Co at the Σ5 (310)[001] symmetric tilt grain boundary in fcc Ir (1.07 solute atoms per nm²) was studied in DFT-PBEsol (remark: the same calculation in r2SCAN missed its lab check; the solute's site lies off the boundary plane), where its solute segregation energy from its most stable site in bulk Ir to the most favourable segregation site (negative for exothermic segregation) equals -0.14 eV. Within DFT (r2SCAN), migration of carbon in the plane of the coincidence interface between Ir(111) and the Ti-terminated (111) face of TiN (periodic interface cell with 16:13 surface cells, 13.9° between the lattices, TiN strain 0.8% × 0.8%) (remark: this method missed its lab check; an idealized interface; metastable, as the host can rebuild around the defect) is found to have an E_seg relative to the most stable bulk Ir site (negative = bound) of -2.23 eV.